{"compound": "dehydrated a-SiO2 (strained, exposed Si sites, 1.4 free OH nm⁻²)", "system": "C atom (bonded to H and 2 N) of intact adsorbed imidazole, coverage 0.69 per nm²", "method": "r2SCAN ΔSCF on r2SCAN+rVV10 geometries", "remark": "not checked against measurements; one small patch, and a learned potential made the glass; the surface is metastable, as it has a lower form", "core-level C 1s binding-energy shift (relative to C bonded to H and 2 N in gaseous imidazole) [eV]": 1.84, "initial-state part of the C 1s shift (relative to C bonded to H and 2 N in gaseous imidazole) [eV]": 2.75, "final-state (screening) part of the C 1s shift (relative to C bonded to H and 2 N in gaseous imidazole) [eV]": -0.91}
{"compound": "a-HfO2 functionalized with OH at 6.7 groups/nm²", "system": "C atom (bonded to 3 H and C; one of 2 alike) of intact adsorbed acetylacetone (enol), coverage 0.84 per nm²", "method": "r2SCAN ΔSCF on r2SCAN+rVV10 geometries", "remark": "not checked against measurements; one small patch, and a learned potential made the glass", "core-level C 1s binding-energy shift (relative to C bonded to 3 H and C in gaseous Hacac, 1.50 Å from its heavy neighbour) [eV]": -0.93, "initial-state part of the C 1s shift (relative to C bonded to 3 H and C in gaseous Hacac, 1.50 Å from its heavy neighbour) [eV]": 0.27, "final-state (screening) part of the C 1s shift (relative to C bonded to 3 H and C in gaseous Hacac, 1.50 Å from its heavy neighbour) [eV]": -1.20}